- amorphous indium-zinc oxide (2:1 In:Zn), In atom (bonded to 5 O; to 6 O without the defect; 3.64 Å from the defect) at an O vacancy (charge 0; the missing O was bonded to 1 In and 2 Zn; nearest metals Zn at 1.7 Å, In at 1.8 Å, Zn at 2.4 Å, In at 3.5 Å and In at 3.5 Å): LAK on r2SCAN geometries (remark: such values missed their lab check, which had only other elements; a learned potential made the glass; includes a lasting rearrangement of the glass) QCC C_Q for In-115 -143 MHz
- amorphous indium-gallium oxide (1:1 In:Ga), In atom (bonded to 5 O at 2.09 to 2.19 Å), melt-quench model no. 7, without defects: HSE06 on r2SCAN geometries (remark: such values missed their lab check, which had only other elements; a learned potential made the glass) QCC C_Q for In-115 253 MHz
- amorphous In-Zn oxide (In:Zn = 5:1), In atom (bonded to 6 O at 2.08 to 2.41 Å), defect-free, quenched sample 4: HSE06 on r2SCAN geometries (remark: such values missed their lab check, which had only other elements; a learned potential made the glass; the sign means little, as η is near 1) QCC C_Q for In-115 228 MHz
- amorphous indium-gallium oxide (2:1 In:Ga), In atom (bonded to 6 O; 3.47 Å from the defect) at an O vacancy holding two H (charge +2; as one H on metal and a hydroxyl; the missing O was bonded to 1 In and 2 Ga; nearest metals Ga at 1.8 Å, Ga at 2.0 Å, In at 2.6 Å, In at 3.3 Å and In at 3.3 Å): LAK on r2SCAN geometries (remark: such values missed their lab check, which had only other elements; a learned potential made the glass; includes a lasting rearrangement of the glass) QCC C_Q for In-115 265 MHz
- amorphous indium-gallium oxide (1:2 In:Ga), In atom (bonded to 6 O; to 5 O without the defect; 2.04 Å from the defect) at an O vacancy with one H 4.3 Å away (charge +1; as H on metal; the missing O was bonded to 1 In and 2 Ga; the metals nearest to the vacant site are Ga at 1.9 Å, In at 2.0 Å, Ga at 2.3 Å, In at 2.9 Å and Ga at 3.5 Å): HSE06 on r2SCAN geometries (remark: such values missed their lab check, which had only other elements; a learned potential made the glass) QCC C_Q for In-115 -285 MHz
- amorphous indium-zinc oxide (1:2 In:Zn), In atom (with a share of the trapped electrons; neighbours O at 2.13, 2.15, 2.31 and 2.49 Å; nearest metal Zn at 2.71 Å; 1.71 Å from the defect) at an O vacancy with one H 3.9 Å away (charge -1; as H on metal; the missing O was bonded to 1 In and 3 Zn; the metals nearest to the vacant site are In at 1.7 Å, Zn at 1.8 Å, In at 2.4 Å, In at 2.5 Å and Zn at 3.2 Å): r2SCAN meta-GGA (remark: such values missed their lab check, which had only other elements; a learned potential made the glass; it may ionize in a larger cell; metals trap two of the electrons, and in HSE06 such forms are almost never as stable as charge +1; includes a lasting rearrangement of the glass; the sign means little, as η is near 1) QCC C_Q for In-115 -245 MHz, EFG asymmetry parameter η 0.94
- amorphous In-Zn oxide (In:Zn = 1:1), In atom (bonded to 5 O; 3.73 Å from the defect) at interstitial H (charge +1; as a hydroxyl; nearest metals Zn at 2.5 Å, In at 2.6 Å, In at 2.6 Å, In at 2.7 Å and In at 3.1 Å): HSE06 on r2SCAN geometries (remark: such values missed their lab check, which had only other elements; a learned potential made the glass; includes a lasting rearrangement of the glass) QCC C_Q for In-115 301 MHz
- amorphous indium-gallium oxide (3:1 In:Ga), In atom (bonded to 5 O at 2.05 to 2.46 Å), melt-quench model no. 6, without defects: HSE06 on r2SCAN geometries (remark: such values missed their lab check, which had only other elements; a learned potential made the glass; the sign means little, as η is near 1) QCC C_Q for In-115 -102 MHz
- amorphous In-Ga-Zn-O (In:Ga:Zn = 3:2:1), In atom (bonded to 5 O; to 6 O without the defect; 3.84 Å from the defect) at interstitial H (charge -1; as a hydroxyl; nearest metals In at 2.6 Å, Ga at 2.6 Å, In at 2.6 Å, In at 2.6 Å and Ga at 2.9 Å): r2SCAN meta-GGA (remark: such values missed their lab check, which had only other elements; a learned potential made the glass; it may ionize in a larger cell; metals trap two of the electrons, and in HSE06 such forms are almost never as stable as charge +1) QCC C_Q for In-115 278 MHz, EFG asymmetry parameter η 0.40
- amorphous In-Ga-Zn oxide (In:Ga:Zn = 3:1:1), In atom (bonded to 6 O at 2.08 to 2.32 Å) (the highest in coupling of 3 such), defect-free, quenched sample 5: HSE06 on r2SCAN geometries (remark: such values missed their lab check, which had only other elements; a learned potential made the glass) QCC C_Q for In-115 158 MHz
- non-crystalline In<sub>2</sub>O<sub>3</sub>, In atom (bonded to 6 O; to 5 O without the defect; 3.44 Å from the defect) at an O vacancy holding two H (charge 0; as two H on metals; the missing O was bonded to 3 In; nearest metals In at 2.2 Å, In at 2.3 Å, In at 2.4 Å, In at 3.2 Å and In at 3.2 Å): LAK on r2SCAN geometries (remark: such values missed their lab check, which had only other elements; a learned potential made the glass) QCC C_Q for In-115 250 MHz